Computed values

crystal & symmetry & method & remark & highest optical phonon frequency at Γ [cm^-1] \\
\hline
orthorhombic V$_4$Pd & Fmmm & PET-OMat-S (machine-learned potential) & without LO-TO splitting & 261 \\